DFT results

crystal, space group, functional, remark, excess enthalpy over a mechanical mixture of P6222 TiO2 and P6222 GeO2 [meV atom⁻¹]
orthorhombic Ti2GeO6, "C222, #21", vdW-DF-cx, doubtful: the cell and its end members may not have kept one structure, -21.44
TiGe2O6, C222, HSE03, doubtful: it includes the strain energy of another functional's geometry, -18.01